Computed values

1. the gas-phase dissociation SiMe3(StBu)⁺ → SiMe2(StBu) + CH3⁺: ωB97M-V//ωB97X-D3(BJ) (remark: not checked against measurements) dissociation energy at 0 K 5.51 eV
2. amorphous Si₃N₄ surface with 4.3 NH₂ nm⁻² and 4.3 NH nm⁻², MoO2Cl2 adsorbed on a full inhibitor layer of butanoic acid (bound by nPrCOOH + NH2* → C4H7O2* + NH3; 4.3 per nm²), 1.16 nm² cell: transition-state theory on optB88-vdW//r²SCAN+rVV10 (remark: not checked against measurements; one patch of a glass that a learned potential made; the slab has a lower form; with estimated vibrations) Arrhenius activation energy of molecular desorption (400 °C) 0.97 eV, log10 of the rate constant of molecular desorption in s⁻¹ (250 °C) 8.1, log10 of the rate constant of molecular desorption in s⁻¹ (400 °C) 10.2, log10 of the rate constant of molecular desorption in s⁻¹ (550 °C) 11.5
3. amorphous 5:1:3 indium-gallium-zinc oxide, In atom (bonded to 6 O at 2.17 to 2.34 Å), defect-free, quenched sample 4: HSE06 on r²SCAN geometries (remark: such values missed their lab check, which had only other elements; a learned potential made the glass) quadrupole coupling C_Q of ¹¹⁵In 109 MHz
4. surface fragment Al(Me-amd)(CH₃)₂ on the Al/Ir-terminated (110) face of IrAl, Me-amd: N,N'-dimethylacetamidinate: rev-vdW-DF2 zero-point energy change on adsorption 0.09 eV, net Bader charge on the adsorbate 0.17 e, work function change on adsorption (one adsorbate per 1.02 nm²) -1.45 eV, highest harmonic wavenumber of the adsorbate 3084 cm-1
5. amorphous SiO2, one CH4 molecule, at one cell's bottleneck, in a ring of 9 Si and 9 O atoms, centred 2.05 Å from the nearest atom of the undisturbed glass, closest contact H to O 1.96 Å: r²SCAN on r²SCAN+rVV10 geometries (remark: not checked against measurements; a learned potential made the glass) barrier to permeation (highest point of the easiest path through the glass, relative to the free gas) 1.80 eV, barrier to diffusion (highest point of the easiest path through the glass, relative to the lowest site) 1.94 eV
6. monoclinic ZrO₂, point defect Ti_Zr, charge +1, spin 1/2, about C1 symmetry, nucleus: Ti with 7 O at 1.86 to 2.29 Å, part of the defect, 2.07 Å from the atom with the most spin: HSE06 (remark: transition-metal guests' couplings missed their lab check; a lower, rearranged state exists; the orbital term is left out, and may be large) axial ⁴⁷Ti hyperfine coupling b (A∥ = a + 2b) -0.26 MHz
7. silicon (001) (clean, 2x1 reconstruction), band of the Si-H stretch of SiH bonded to three Si (one mode per cell) at the reacting site after the step GeH4(g) → GeH3* + H* (at neighbouring atoms of two dimers in one row (bare Si and bare Ge)), 2.4 nm² cell: PBEsol (remark: the product may have lower forms) harmonic wavenumber 2076 cm-1
8. gaseous MoCl3Br2, name: dibromotrichloromolybdenum: r²SCAN-D4//ωB97X-D3(BJ) (remark: not checked against measurements) vertical ionization energy 8.68 eV, vertical electron affinity 3.38 eV, adiabatic electron affinity 3.96 eV, anion vertical detachment energy 3.91 eV
9. gaseous GeCl3(acac), name: (acetylacetonato)trichlorogermane: ωB97X-D3(BJ) smallest Cl-Ge-O angle 85 degrees, largest Cl-Ge-O angle 175 degrees, O-Ge-O angle 86 degrees
10. the reaction SiHN(C(CH3)(NCH3))(CH3)* → Me-amd* + SiH* on Si-terminated MnP-type RhSi(011) (axes b < a < c), Me-amd: N,N'-dimethylacetamidinate: RPBE//rev-vdW-DF2 (remark: not checked against measurements) reaction energy (each species adsorbed separately) 0.12 eV
11. indium–bismuth neutral-atom pair in isolation, lowest electronic state found, relative to the separate atoms: scalar-relativistic PBE0 (remark: not checked against measurements; lacks spin-orbit coupling, which matters here) interaction energy (2 Å apart) 3.927 eV, interaction energy (2.2 Å apart) 0.952 eV, interaction energy (2.4 Å apart) -0.638 eV, interaction energy (2.6 Å apart) -1.244 eV
12. gaseous Y(OMe)2⁻, singlet, anion of: dimethoxoyttrium: ωB97X-D3(BJ) zero-point energy 2.198 eV
13. gas-phase dissociative electron attachment e⁻ + SnH2(tBu) → SnH(tBu)⁻ + H: PBE0-D3(BJ)//ωB97X-D3(BJ) (remark: not checked against measurements) thermochemical threshold energy at 0 K 0.90 eV
14. wurtzite AlN with Sc on 27.1% of the cation sites, (0001) film at 0% biaxial strain, one quasi-random Al35Sc13N48 cell: r²SCAN+rVV10 (remark: not checked against measurements) static permittivity perpendicular to c (at fixed strain) 9.13, static permittivity along c (at fixed strain) 12.06
15. In₂O₃ (Ia-3) doped with gallium to 4.8×10²⁰ cm⁻³ (1.56% of the indium sites), periodic array of neutral dopants, site beside 6 O, at the undoped r2SCAN lattice, site symmetry -3, no spin-orbit coupling: LAK on r²SCAN geometries (remark: not checked against measurements; another form is close in energy, and other methods may prefer it) shift of the valence band edge on doping (aligned at the host's cores) 0.008 eV, spectral weight kept by the valence band edge 99 %, share of the valence band edge on Ga 0.1 %, shift of the conduction band edge on doping (aligned at the host's cores) -0.008 eV, spectral weight kept by the conduction band edge 100 %, share of the conduction band edge on Ga 0.9 %
16. W in Im3̄m, cubic, randomly distributed H interstitials, 12.0 per 100 lattice sites: PBEsol density of states at the Fermi level 0.52 states/(eV atom)